When Sr6SnO8 (Fm-3m) is calculated with rigid-ion Morse (force field), the longitudinal speed of sound in a polycrystal is 5.103 km/s, the transverse speed of sound in a polycrystal is 2.919 km/s and the elastic Debye temperature is 371.5 K.

We ran DD-RSH-CAM on HgZn3Se4 (R3m) and found that its theoretical band gap is 1.49 eV.